Calculated properties

formula & theory & remark & log₁₀[k$_{∞}$(100 °C)/(cm³ molec⁻¹ s⁻¹)] & log₁₀[k$_{∞}$(200 °C)/(cm³ molec⁻¹ s⁻¹)] & log₁₀[k$_{∞}$(300 °C)/(cm³ molec⁻¹ s⁻¹)] & log₁₀[k$_{∞}$(400 °C)/(cm³ molec⁻¹ s⁻¹)] \\
\hline
the gas-phase oxidative addition Pt(PF3)3 + CH4 → PtH(CH3)(PF3)3 & transition-state theory with Eckart tunneling on PW6B95-D3(BJ)//ωB97X-D3(BJ) & the same calculation in ωB97M-V missed its lab check on rates; may be far slower at low pressure & -33.1 & -28.8 & -26.0 & -24.0 \\
the gas-phase abstraction SiH3N(CH3)2 + O → SiH3N(CH2)(CH3) + OH & transition-state theory with Eckart tunneling on CCSD(T)//ωB97X-D3(BJ) & this method's rates of abstraction were about tenfold off measurements & -13.7 & -13.3 & -13.0 & -12.8 \\
homogeneous gas-phase protolytic reaction between SiCl$_{2}$(CH$_{3}$)$_{2}$ and HCl producing SiCl$_{3}$CH$_{3}$ and CH$_{4}$ & transition-state theory with Eckart tunneling on PBE0-D3(BJ)//ωB97X-D3(BJ) & the same calculation in ωB97M-V missed its lab check on rates & -37.5 & -32.4 & -29.0 & -26.7 \\
bimolecular gas-phase exchange Ta(CH$_{3}$)$_{3}$I$_{2}$ + Al(CH$_{3}$)$_{3}$ → Ta(CH$_{3}$)$_{4}$I + Al(CH$_{3}$)$_{2}$I & transition-state theory with Eckart tunneling on ωB97M-V//ωB97X-D3(BJ) & not checked against measurements; a lower saddle may exist; overstated, as the saddle lies below the reactants & -14.3 & -14.5 & -14.5 & -14.5 \\